Calculated properties

At the PET-MAD-S 1.6 (machine-learned potential) level, ZrSnGe2O8 [Imm2] shows a volume of 10.9 Å³/atom.

At the GFN1-xTB (tight binding) level, the zirconium titanium selenide ZrTi3Se8 [Cm] shows a bulk modulus of 61 GPa.

According to DFT (PBEsol), the La-In-Ga-Al compound La2In3GaAl4 [Amm2] has a mean distance from In to its 5 nearest neighbours of 2.738 Å.

At the r2SCAN+D3(BJ) level, the potassium calcium chloride K2CaCl4 [C2/m] shows a static dielectric constant of 6.6.